Simulation summary

NaLaRuSi (space group P4/nmm, no. 129)
functional: r2SCAN+rVV10
volume: 25.3 Å³/atom